Calculations on L21 TaFe2Al with r2SCAN yield an a of 5.866 angstrom, a mass density of 10.52 g cm⁻³, a ⟨d_NN⟩ of 2.540 angstrom, a minimum first-shell coordination distance d_min of Fe of 2.540 angstrom and a maximum first-shell bond length around iron of 2.540 angstrom.
With r2SCAN, we obtain for Nb2MoO8 (P1, #1) (+0.8% isotropic strain within the (001) plane) an a of 3.885 angstrom, a b of 4.014 angstrom, a lattice parameter c of 10.22 angstrom, a mass density of 4.348 g cm⁻³, a ⟨d_NN⟩ of 1.823 angstrom and a minimum first-shell coordination distance d_min of O of 1.716 angstrom.
Calculations on CaPdO3 (R-3, #148) with r2SCAN yield an a of 5.388 angstrom, a lattice parameter c of 15.05 angstrom, a mass density of 5.121 g cm⁻³ and a ⟨d_NN⟩ of 2.054 angstrom.
With r2SCAN, we obtain for ordered In0.75Al0.25As (Pmm2, #25) an a of 4.239 angstrom, a b of 8.487 angstrom, a lattice parameter c of 5.988 angstrom, a mass density of 5.173 g cm⁻³ and a ⟨d_NN⟩ of 2.550 angstrom.
Calculations on Y2AgC (R-3m, #166) with r2SCAN yield an a of 3.683 angstrom, a lattice parameter c of 21.52 angstrom, a mass density of 5.865 g cm⁻³ and a ⟨d_NN⟩ of 2.654 angstrom.
With r2SCAN+D3(BJ), we obtain for Pt3SeS5 (R3) an a of 6.198 angstrom, a lattice parameter c of 15.43 angstrom, a mass density of 8.005 g cm⁻³ and a ⟨d_NN⟩ of 2.399 angstrom.
With PBEsol, we obtain for MgAgScTe3 (Cm) an a of 14.88 angstrom, a b of 4.593 angstrom, a lattice parameter c of 6.395 angstrom, a mass density of 4.698 g cm⁻³, a ⟨d_NN⟩ of 2.753 angstrom and an average bond length from Mg to its 4 closest atoms of 2.793 angstrom.
Calculations on GeNb2GaSb2 (P-4m2, #115) with r2SCAN yield an a of 3.712 angstrom, a lattice parameter c of 8.333 angstrom, a mass density of 8.270 g cm⁻³, a ⟨d_NN⟩ of 2.756 angstrom and an average bond length from Ga to its 8 closest atoms of 2.704 angstrom.
With PBEsol, we obtain for InAl2P3 (Imm2, #44) (+2.4% isotropic strain within the (001) plane) an a of 4.050 angstrom, a b of 12.15 angstrom, a lattice parameter c of 5.451 angstrom, a mass density of 3.240 g cm⁻³, a ⟨d_NN⟩ of 2.406 angstrom and a minimum first-shell coordination distance d_min of In of 2.533 angstrom.
Calculations on PtNi2Si4 (R-3m, #166) (pressure: 3 GPa) with r2SCAN yield an a of 3.648 angstrom, a lattice parameter c of 24.32 angstrom, a mass density of 7.551 g cm⁻³ and a ⟨d_NN⟩ of 2.326 angstrom.
With r2SCAN, we obtain for Ga4AlBN6 (R3, #146) (uniaxial [0001] strain of +1%) an a of 5.304 angstrom, a lattice parameter c of 15.11 angstrom, a mass density of 5.421 g cm⁻³, a ⟨d_NN⟩ of 1.784 angstrom, a minimum first-shell coordination distance d_min of B of 1.644 angstrom and a maximum first-shell bond length around boron of 1.682 angstrom.
With r2SCAN+D3(BJ), we obtain for MgAu2F8 (C2/m) an a of 8.865 angstrom, a b of 6.447 angstrom, a lattice parameter c of 5.371 angstrom, a mass density of 6.318 g cm⁻³, a ⟨d_NN⟩ of 1.934 angstrom and a β (conventional cell) of 102.4 deg.